First-principles data

layered hexagonal (held flat) ZnS with Cd on 33.3% of the cation sites, stress-free, one quasi-random Zn32Cd16S48 cell by PBEsol (remark: not checked against measurements) -> lattice parameter a 4.081 Å, unit-cell parameter c 5.719 Å